Simulation summary

| Compound | System | Method | Remark | Result |
|---|---|---|---|---|
| C on Si's site with added F near the interface of nitrided SiO2 on the polar faces of 4H-SiC | 5.8 Å deep on the 4H-SiC side of interface 1, nitrided SiO$_{2}$/Si-face 4H-SiC(0001) | HSE06 | one site in one model; this method missed its lab check | (+1/-1) charge transition level above the VBM of 4H-SiC 1.84 eV |
| C on Si's site near the interface of Al2O3 on 4H-SiC(0001) | 0.6 Å into the 4H-SiC from interface 2, the C face, (000-1), of 4H-SiC against Al2O3, at a site bonded to 4 C | r2SCAN | one site in one model; includes a wider rearrangement of the stack; the same calculation in HSE06 missed its lab check | (+2/+1) charge transition level above the VBM of 4H-SiC 1.15 eV; (+1/-1) charge transition level above the VBM of 4H-SiC 1.02 eV |